When the band of the antisymmetric C-H stretch of CH3 bonded to O (one mode per cell) at the reacting site after the step O-H* + Hf(MeCp)2Me(OMe) → O-Hf(MeCp)2(OMe)* + CH4 on hydroxylated α-Al2O3(0001) with a bridging OH density of 15.3 nm⁻² (A_cell = 1.4 nm²) is calculated with r2SCAN+rVV10 (remark: such values missed their lab check in r2SCAN+rVV10; the product may have lower forms), the harmonic vibrational wavenumber ν̃ is 3041 cm^-1, the Morse estimate of the anharmonic vibrational wave number is 2903 cm^-1 and the ν̃_harm with H replaced by ²H is 2253 cm^-1.
When the gas-phase dissociative electron attachment e⁻ + SiMe2(OtBu) → SiMe(OtBu) + CH3⁻ is calculated with r2SCAN-D4//ωB97X-D3(BJ) (remark: not checked against measurements), the thermochemical threshold at 0 K is 2.45 eV.
When the reaction OH(surface) + HF(g) → F(surface) + H2O(g) on hydroxylated anatase TiO2(001), with 4.7 terminal OH per nm², after replacing 1.6 OH per nm² by F (1.28 nm² cell) is calculated with RPBE//r2SCAN+rVV10 (remark: not checked against measurements; a rebuilt layer, which a real surface needn't reach), the coverage-averaged reaction energy, 0 → this coverage is -0.56 eV and the mean reaction energy between 0.8 nm⁻² and this coverage is -0.60 eV.
When the reaction [C2H5O]* + HfCl4 → Cl* + [C2H5O]HfCl3 at a full inhibitor layer of ethanol (bound by EtOH + OH* → C2H5O* + H2O; 5.6 per nm²) on Cu native-oxide surrogate, Cu2O(100) with 5.6 bridging OH per square nanometer (slab cell with a surface area of 1.43 nm²) is calculated with optB88-vdW//r2SCAN+rVV10 (remark: not checked against measurements; other bonds change too; the separated products may be too high), the reaction energy from the separated reactants to the separated products is -0.45 eV.
When an inhibitor layer of 2,2,6,6-tetramethyl-3,5-heptanedione (enol) (bound by Hthd + OH* → C11H19O2* + H2O) on amorphous HfO2 with 6.7 OH per nm² (1.19 nm² cell) is calculated with optB88-vdW//r2SCAN+rVV10 (remark: r2SCAN+rVV10 missed its lab check on layers' densities and losses; one patch of a glass that a learned potential made), the differential adsorption reaction energy per molecule, 0 → 0.8 molecules/nm² (negative = exothermic) is -0.99 eV, the differential adsorption reaction energy per molecule, 0.8 → 1.7 molecules/nm² (negative = exothermic) is -1.06 eV and the differential adsorption reaction energy per molecule, 1.7 → 2.5 molecules/nm² (negative = exothermic) is 1.71 eV.
When the band of the rock of CH3 bonded to N (mixed with the antisymmetric N-C stretch of CH3 bonded to N; the 4th highest in wavenumber of 4 such; one mode per cell) at the reacting site after the step O-H* + O-Hf(C5H5)(NMe2)2* → (O)2Hf(C5H5)(NMe2)* + HNMe2 (earlier: HfCp(NMe2)3 binds at O-H and loses NMe2 as HNMe2) on OH-terminated amorphous SiO2 (4.1 OH nm⁻²) (A_cell = 1.5 nm²) is calculated with r2SCAN+rVV10 (remark: not checked against measurements; one small patch, and a learned potential made the glass; the product may have lower forms), the out-of-plane IR intensity per cell is 0.4 km/mol.
We ran transition-state theory on optB88-vdW//r2SCAN+rVV10 on the reaction Ru(dmbd)(CO)3 → Ru(dmbd)(CO)2* + CO* (Ru(dmbd)(CO)3 = tricarbonyl(2,3-dimethylbutadiene)ruthenium) at a full inhibitor layer of acetylacetone (enol) (bound by Hacac → C5H7O2* + ½ H2; 2.7 per nm²), less one molecule per cell, on clean (111) facet of Cu (at a gas pressure of 10 Pa, in a 1.48 nm² simulation cell) (remark: not checked against measurements; from a constrained structure, not a true saddle; the inhibitors move aside, over an unknown barrier; the product can fall back, so it assumes a further step that takes 1 s; with estimated vibrations) and found that its log10 of the net rate per site in s⁻¹ at 150 °C, ignoring competing reactions is -4.8, its log10 of the net rate per site in s⁻¹ at 250 °C, ignoring competing reactions is -7.1 and its log10 of the net rate per site in s⁻¹ at 350 °C, ignoring competing reactions is -8.6.
We ran rev-vdW-DF2 on atomic F on the Si-terminated tetragonal WSi2(112) surface (1.2 × 10¹⁴ F atoms/cm², lowest-energy position) (remark: this method missed its lab check on pure metals) and found that its adsorption energy (F taken from gaseous HF minus ½ H2, negative if exothermic) is -1.82 eV.
We ran HSE on an O atom (bonded to 3 Al at 1.78 to 1.89 Å; 2.9 Å from the defect's centre; 5.3 Å into the amorphous Al2O3 from the interface) at an O vacancy with added Cl (charge +1; 5.2 Å into the amorphous Al2O3 from the interface) in a stack of amorphous InGaZnO4 capped with amorphous Al2O3 (remark: one small model of the interface) and found that its ground-state IAO charge of O is -0.88 e.
We ran HSE06//r2SCAN+rVV10 on initially unpassivated AlN(10-10) with fluorine adsorbed to an areal density of 6.5 atoms/nm² (A = 0.93 nm² per surface cell) (remark: a rebuilt layer, which a real surface needn't reach) and found that its vacuum level shift relative to the unmodified surface, referenced to the electrostatic potential deep in the slab is 1.20 eV.
When one Ru atom on a free-standing octahedral (1T) HfSe2 monolayer missing one Se atom from its upper face (transition state for permeation through the layer) is calculated with r2SCAN+rVV10, the height relative to the layer mid-plane (negative below) is 0.07 Å, the atoms-in-molecules (AIM) charge on Ru is -0.56 e, the μ_Ru (Hirshfeld) is 0.00 μB, the total spin moment M_tot is 0 μB, the shortest Ru–Hf interatomic distance is 2.49 Å and the shortest Ru–Se interatomic distance is 2.59 Å.
When Si3H8* -> SiH3SiH2SiH2* + H* on δ-Ni2Si(100) with Ni termination, in the b < a < c setting is calculated with optB88-vdW//rev-vdW-DF2 (remark: the same calculation in rev-vdW-DF2 missed its lab check; an adsorbate has partly split; the barrier may be too low, as DFT didn't follow the whole path; it probably has a faster way to split), the E_TS − E_IS, with the adsorbed reactant as initial state is 0.03 eV.
We ran a mean-field microkinetic model on r2SCAN+rVV10//rev-vdW-DF2 (worse than guessing on published processes) on thermal ALD of Ru on Ru(10-15) using RuO4 and H2 (doses: 10 Pa for 2 s then 100 Pa for 10 s, with 5 s purges) (remark: this model missed its lab check; every site acts as a step edge in the model; no growth of Ru, with solid RuO2 favoured; that may be false, as this functional puts deposition too far uphill) and found that its net GPC (Ru, 100 °C) is 0.00 atoms/nm².
We ran B2GP-PLYP-D3(BJ)//ωB97X-D3(BJ) on the gas-phase dissociative electron attachment e⁻ + SiH3CH2SiH2Me → SiH2Me + CH2SiH3⁻ (parent molecule: 1,3-disilabutane) (remark: not checked against measurements) and found that its thermochemical threshold at 0 K is 2.83 eV.
When the reaction PH3* → PH2* + H* on Co/Si-terminated CoSi(100) is calculated with harmonic transition-state theory on r2SCAN+rVV10//rev-vdW-DF2 (remark: the same calculation in rev-vdW-DF2 missed its lab check on barriers; the saddle is mainly another motion than the bond's breaking; the slab's lower magnetic state isn't used), the log10 of the forward rate coefficient in s⁻¹ at 200 °C is 3.5, the log10 of the forward rate coefficient in s⁻¹ at 300 °C is 5.1, the log10 of the forward rate coefficient in s⁻¹ at 400 °C is 6.2, the log10 of the reverse reaction rate per site in s⁻¹ at unit coverages and 300 °C is 6.5 and the log₁₀ of the surface reaction probability per collision from the gas phase at 300 °C is 0.0.
We ran r²SCAN on barium-doped Hf0.5Zr0.5O2 in the polar Pca2_1 phase, Ba on 3.12% of cation sites with compensating V_O on 1.56% of O sites (zero external stress, one Zr16Hf15BaO63 SQS supercell, one domain, index 1 for the long axis and 3 for the polar axis, pointing along P relative to fluorite) (remark: not checked against measurements) and found that its piezoelectric constant e33 is -1.35 C m⁻², its piezoelectric constant e31 is -1.88 C m⁻², its piezoelectric constant e32 is -1.80 C m⁻², its piezoelectric constant e15 is -0.32 C m⁻² and its piezoelectric constant e24 is 0.59 C m⁻².
When an Ar interstitial in zircon-type ZrSiO4 (growth conditions chosen to minimise the dopant's formation energy, Ar chemical potential 0 eV referenced to the element) is calculated with r2SCAN with HSE06 band edges (remark: a lower state may be missing; the guest may have taken a host atom's site; not checked against measurements), the E_f(q = +2, E_F = E_VBM) is 4.27 eV.
When antipolar orthorhombic Pbca ZrO2 with a gadolinium cation fraction of 6.25% and a compensating oxygen-vacancy concentration of 1.56% of O sites (epitaxially strained to the (111) plane of the polar phase at -2% biaxial strain, in its own lowest-energy orientation, single Zr30Gd2O63 SQS) is calculated with GGA-PBEsol (remark: not checked against measurements), the shortest lattice parameter of the pseudocubic cell is 5.011 Å, the middle pseudocubic lattice parameter is 5.071 Å and the length of the longest pseudocubic cell edge is 5.223 Å.
When the gas-phase ligand exchange RuCp2 + Al(CH3)3 → Ru(CH3)Cp + Al(CH3)2Cp is calculated with collision-limit rate theory on ωB97M-V//ωB97X-D3(BJ) (remark: not checked against measurements; no saddle was found, and the real rate may be far lower; one step's saddle wasn't found in DFT), the log₁₀ of the upper-bound fraction of reactive collisions at 100 °C (infinite-pressure limit) is -39.2, the log₁₀ of the upper-bound fraction of reactive collisions at 200 °C (infinite-pressure limit) is -30.3, the log₁₀ of the upper-bound fraction of reactive collisions at 300 °C (infinite-pressure limit) is -24.6 and the log₁₀ of the upper-bound fraction of reactive collisions at 400 °C (infinite-pressure limit) is -20.5.
We ran rev-vdW-DF2 on Si3H8* → SiH3SiHSiH3* + H* on Si-terminated CoSi2(111) with 16.1 Si/nm² preadsorbed (lateral cell area: 1.12 nm²) (remark: this method missed its lab check on clean surfaces' barriers) and found that its E_TS − E_IS, with the adsorbed reactant as initial state is 0.52 eV, its E_a,rev (from separately adsorbed products) is 1.50 eV and its transition-state energy relative to the gas-phase reactant is 0.03 eV.
We ran rev-vdW-DF2 on 2L α-In2Se3 (AbBcA/BaCcB, tetrahedral sides outward) (biaxially strained by +1%, stacking written from the bottom layer up, anion sites capitalized) (remark: not checked against measurements) and found that its dipole potential step (upper vacuum relative to lower vacuum) is 33.4 mV, its interlayer C-mode frequency (rigid-layer approximation) is 13.3 cm^-1, its layer-breathing mode (LBM) frequency for rigid layers is 22.3 cm^-1 and its mean on-site electrostatic potential of the top layer with respect to that of the bottom layer is 34.0 mV.
When the aqueous cleavage of the Al-O bond of [Al(OH)(H2O)4-OH2]²⁺ by water (3 further explicit waters, in pure water, water exchange) is calculated with PBE0-D3(BJ)/SMD//B3LYP-D4 (remark: this method missed its lab check; continuum solvation is poor at so high a charge; ωB97M-V's barriers on metals are below measured ones), the Gibbs free energy barrier at 25 °C (largest rise from the reactants or any preceding minimum) is 32.1 kJ/mol and the log10 of the pseudo-first-order Eyring rate constant per bond in s⁻¹ at 25 °C in pure water is 7.2.
We ran rev-vdW-DF2 on atomic H adsorbed on Ir(111) precovered with 7.8 CH3 per nm² (1.03 nm² cell) and found that its shortest adsorbate-to-substrate H–Ir bond distance is 1.59 Å.
We ran PBE0-D4//rev-vdW-DF2 on solid Zn(tmeda)(C3H9SiTe)2 (C3H9SiTe has SMILES C[Si](C)(C)[Te-]) (molecular crystal, P21/c, Z = 4 (primitive cell), ordered model of the disordered structure) (remark: the same calculation in rev-vdW-DF2 missed its lab check on differences between like compounds) and found that its vibrationless sublimation energy Δ_subE at 0 K is 131.0 kJ/mol, its sublimation enthalpy at 298 K, estimated as the static lattice energy magnitude minus 2RT is 126.0 kJ/mol and its change in D4 dispersion energy on sublimation (static, gas minus crystal) is 122.1 kJ/mol.
We ran optB88-vdW//r2SCAN+rVV10 on (1,3-cyclohexadiene)(p-cymene)ruthenium adsorbed on clean (110) facet of W (slab cell with a surface area of 1.13 nm²) (remark: not checked against measurements; crowded by its periodic images; the adsorbed molecule has a nearly broken bond) and found that its non-dissociative adsorption energy (negative if bound) is -3.77 eV.
We ran r2SCAN + Boltzmann transport on NiSi (Pmmn) (in the setting with a < b) (remark: this method missed its lab check) and found that its ρ_a(673 K), phonon-limited is 28.3 uOhm cm, its ρ_b(673 K), phonon-limited is 27.0 uOhm cm, its c-axis phonon-limited resistivity at 673 K is 17.2 uOhm cm and its direction-averaged phonon-limited resistivity at 673 K is 23.0 uOhm cm.
When a junction of one Al-terminated and one Al2-terminated θ-CuAl2(110) electrode separated by a layer of O with an areal density of 14.7 atoms nm⁻² (layers listed bottom to top, close-packed directions aligned) is calculated with r2SCAN + Landauer transport (remark: this method missed its lab check on sharp joins of pure metals; an idealized interface; may not be converged; a lower structure may exist), the specific resistance (resistance × area) is 16.8 fΩ m², the mean electron reflection probability is 93.8 % and the Landauer conductance per unit cross-sectional area is 0.05575 ×10¹⁵ S/m².
When perovskite SrTiO3 with 2 Y for Ti and 1 O vacancy in 8 formula units (lowest arrangement found, stress-free, space group P1, pseudocubic axes a ≤ b ≤ c) is calculated with GGA-PBEsol (remark: the same calculation in r2SCAN+rVV10 missed its lab check; the cell is polar, so this may be a frozen ferroelectric's response; omits the quantum motion that keeps real SrTiO3 non-polar), the a-axis soft-mode frequency is 227 cm^-1, the frequency of the soft mode polarized along b is 157 cm^-1, the soft-mode frequency ω_s in the c direction is 72 cm^-1, the soft-mode share of the a-axis lattice permittivity is 0.11, the b-axis soft-mode contribution normalized to the b-axis ionic dielectric constant is 0.15 and the ratio of the soft-mode dielectric strength to the ionic permittivity along c is 0.08.
We ran ωB97X-D3(BJ) on the gas-phase abstraction Ru(CH2CHCHCH2)(PhEt) + CH3 → Ru(cyclo[C(CHCH3)CHCHCHCHCH])(CH2CHCHCH2) + CH4 (PhEt: ethylbenzene) and found that its Hirshfeld charge of Ru in the first product is 0.33 e, its interatomic distance R(C-H) of the newly created bond in the second product is 1.10 Å, its Mayer bond index for the C-H bond formed in the second product is 1.00 and its q(C) (Hirshfeld, second product) is -0.17 e.
When an O atom (bonded to 1 In, 1 Ga and 2 Zn; 3.09 Å from the defect) at an O vacancy (charge 0; the missing O was bonded to 1 In, 1 Ga and 2 Zn; nearest metals Ga at 1.5 Å, Zn at 1.7 Å, In at 2.3 Å, Zn at 2.6 Å and Zn at 3.3 Å) in InGaZnO4 with an amorphous structure is calculated with r²SCAN (remark: such values missed their lab check; a learned potential made the glass), the ¹⁷O QCC (C_Q) is 2.35 MHz and the electric field gradient asymmetry parameter is 0.23.
When Mn on Si's site in diamond cubic Si (Fd-3m) (charge 0, spin 3/2, about C3v symmetry, nucleus: Si with 4 Si at 2.36 to 2.37 Å, 5.94 Å from the atom with the most spin, mean of 6 alike) is calculated with DD-PBE0 on HSE06 geometries (remark: may be spin-contaminated), the Voronoi spin population of the atom is -0.019 electrons.
We ran CCSD(T)//PBE0-D3(BJ) on the gas-phase reaction ReO3(NEtMe) → ReO3 + NEtMe (remark: not checked against measurements) and found that its bond dissociation enthalpy at 298 K is 355.3 kJ/mol.